Formula	Space group	Theory	Result
Tb₄Ir₇Ge₆	No. 229	r2SCAN	nearest neighbours (Ir–Ge) 2.58 Å; nearest neighbours (Tb–Ir) 2.96 Å
C₆H₆CdN₈O₄	No. 15	r2SCAN+rVV10	nearest neighbours (C–H) 1.08 Å; nearest neighbours (C–O) 1.25 Å; nearest neighbours (N–N) 1.29 Å; nearest neighbours (C–N) 1.32 Å; nearest neighbours (Cd–O) 2.27 Å
K₂Mn₃F₈	No. 12	r2SCAN+U	nearest neighbours (Mn–F) 2.09 Å; nearest neighbours (K–F) 2.59 Å
SrRh₂GaSn	No. 129	r2SCAN	nearest neighbours (Rh–Ga) 2.49 Å; nearest neighbours (Rh–Sn) 2.63 Å; nearest neighbours (Sr–Ga) 3.39 Å
NbNi₅Zn₄	No. 123	r2SCAN	nearest neighbours (Ni–Zn) 2.48 Å; nearest neighbours (Nb–Ni) 2.69 Å
BaSn2VCl8	P-1	r2SCAN+U+rVV10	nearest neighbours (V–Cl) 2.48 Å; nearest neighbours (Sn–Cl) 2.55 Å; nearest neighbours (Ba–Cl) 3.09 Å
Ba3Ga2Si4	C2/m	r2SCAN	nearest neighbours (Si–Si) 2.38 Å; nearest neighbours (Ga–Si) 2.43 Å; nearest neighbours (Ba–Si) 3.43 Å
ScRh2Sb	P4/mmm	r2SCAN	nearest neighbours (Rh–Sb) 2.81 Å; nearest neighbours (Sc–Rh) 2.81 Å
Au3Bi2Sb	Cmcm	r2SCAN+rVV10	nearest neighbours (Au–Au) 2.78 Å; nearest neighbours (Au–Sb) 2.86 Å; nearest neighbours (Au–Bi) 2.99 Å
Ba₄Pd₂Al₃	No. 12	r2SCAN	nearest neighbours (Pd–Al) 2.55 Å; nearest neighbours (Ba–Pd) 3.30 Å; nearest neighbours (Ba–Al) 3.46 Å
K3Ac2CdO6	C2/m	r2SCAN	nearest neighbours (Cd–O) 2.31 Å; nearest neighbours (Ac–O) 2.42 Å; nearest neighbours (K–O) 2.75 Å
LaNiAs	P63/mmc	r2SCAN	nearest neighbours (Ni–As) 2.40 Å; nearest neighbours (La–Ni) 3.16 Å
MgHf₄Co₅	No. 123	r2SCAN	nearest neighbours (Hf–Co) 2.64 Å; nearest neighbours (Mg–Co) 2.76 Å
Sc₈PtGa₂	No. 12	r2SCAN	nearest neighbours (Sc–Pt) 2.73 Å; nearest neighbours (Sc–Ga) 2.80 Å
Ca₃MgGa₂	No. 123	r2SCAN	nearest neighbours (Ca–Ga) 3.12 Å; nearest neighbours (Ca–Mg) 3.46 Å
Cu₃AsSe₄	No. 31	r2SCAN	nearest neighbours (Cu–Se) 2.37 Å; nearest neighbours (As–Se) 2.41 Å
AgCuMgF₆	No. 15	r2SCAN+U	nearest neighbours (Cu–F) 1.90 Å; nearest neighbours (Mg–F) 1.97 Å; nearest neighbours (Ag–F) 2.07 Å
SrYO	No. 12	r2SCAN+rVV10	nearest neighbours (Y–O) 2.22 Å; nearest neighbours (Sr–Sr) 3.97 Å
double perovskite Ca₂CrReO₆	-	r2SCAN+U	nearest neighbours (Re–O) 1.93 Å; nearest neighbours (Cr–O) 1.97 Å; nearest neighbours (Ca–O) 2.34 Å
Sc₆Sn₂B	No. 225	r2SCAN	nearest neighbours (Sc–B) 2.29 Å; nearest neighbours (Sc–Sn) 3.24 Å
Pb₃MnCl₈	No. 21	r2SCAN+U+rVV10	nearest neighbours (Mn–Cl) 2.54 Å; nearest neighbours (Pb–Cl) 2.84 Å
La3Rh4Sb4	Immm	r2SCAN	nearest neighbours (Rh–Sb) 2.56 Å; nearest neighbours (La–Sb) 3.31 Å
SrIr2GeSi	I4mm	r2SCAN	nearest neighbours (Ir–Si) 2.37 Å; nearest neighbours (Ir–Ge) 2.48 Å; nearest neighbours (Sr–Ge) 3.24 Å
CuCd(SeO₃)₂	No. 14	r2SCAN+U	nearest neighbours (Se–O) 1.69 Å; nearest neighbours (Cu–O) 1.92 Å; nearest neighbours (Cd–O) 2.29 Å